Computed values

1. CaFe2O4-type strontium indium oxide: r²SCAN magnetic moment 0.00 μB/atom
2. monoclinic samarium dititanate: r²SCAN maximum longitudinal piezoelectric stress coefficient 1.89 C m⁻², piezoelectric charge coefficient d33 along the direction of its maximum 7.3 pC/N, largest g33 over all crystal orientations 24.8 mV m/N, maximum shear-mode piezoelectric charge coefficient 7.3 pC/N, hydrostatic piezoelectric coefficient dh 6.2 pC/N, maximum thickness-mode coupling k_t² for longitudinal bulk acoustic waves 4.2 %
3. TlPaO4 (space group I41/a, No. 88): r²SCAN heat of formation -2.55 eV per atom
4. LiZn3 (space group Cmcm, No. 63): r²SCAN calculated band gap 0.00 eV
5. BaSrPt (space group Pnma, No. 62), spin-restricted: r²SCAN volumetric mass density 6.09 g/cm³, electronic density of states at the Fermi level N(EF) 0.291 per eV per atom
6. MgNH (space group P4/nmm): r²SCAN volumetric mass density 1.92 g/cm³, E_compound − E_competing phases 27 meV per atom, cohesion energy 3.66 eV per atom
7. BeTiF6 (space group Fm-3m, No. 225): r²SCAN (remark: without LO-TO splitting) top zone-centre optical mode 717 cm-1
8. Ba2CdZn (space group Fm-3m): r²SCAN+rVV10 volumetric mass density 5.35 g/cm³, cohesion energy 2.10 eV per atom, electronic density of states at the Fermi level N(EF) 0.69 per eV per atom
9. BeI2Cl4 (space group P-4): rev-vdW-DF2 volumetric mass density 2.48 g/cm³, E_compound − E_competing phases 95 meV per atom
10. SrTl2Bi (space group P4mm): r²SCAN magnetic moment 0.00 μB/atom
11. chalcopyrite-type NaPN2: PBE0 calculated band gap 6.93 eV
12. KH4ClF4 (space group I-42m): r²SCAN+rVV10 V/N 16.2 Å3/atom